Calculated properties

harmonic transition-state theory on rev-vdW-DF2 predicts that CCCHCC(ads) → CHCC(ads) + C2(ads) on mixed-terminated (Al/Rh) RhAl(110) (remark: this method missed its lab check on barriers) has a log10 of the forward rate constant in s⁻¹ (200 °C) of -6.6, a log10 of the forward rate constant in s⁻¹ (300 °C) of -3.3, a log10 of the forward rate constant in s⁻¹ (400 °C) of -0.9 and a log10 of the backward rate constant in s⁻¹ (300 °C, per site at unit coverages) of 3.4. harmonic transition-state theory on r2SCAN+rVV10//rev-vdW-DF2 gives cleavage of hydrogen from surface-bound CHNH2, with CHNH and H both staying adsorbed, on Mo3Si(110) terminated by silicon (remark: the same calculation in rev-vdW-DF2 missed its lab check on barriers) a log10 of the forward rate constant in s⁻¹ (200 °C) of 1.9, a log10 of the forward rate constant in s⁻¹ (300 °C) of 3.9, a log10 of the forward rate constant in s⁻¹ (400 °C) of 5.4 and a log10 of the backward rate constant in s⁻¹ (300 °C, per site at unit coverages) of 5.8.